bond scission of adsorbed AlHI₂ that gives AlHI* and I* on molybdenum (110) by rev-vdW-DF2 (remark: this method missed its lab check; a bond is so stretched that an adsorbate may be little more than its pieces) => E_a from the adsorbed reactant 0.17 eV
CH₃C(C)OH* fragmentation step giving CH₃CC* + OH* on an Ru(0001) slab by r2SCAN+rVV10//rev-vdW-DF2 (remark: the same calculation in rev-vdW-DF2 missed its lab check) => E_a from the adsorbed reactant 0.58 eV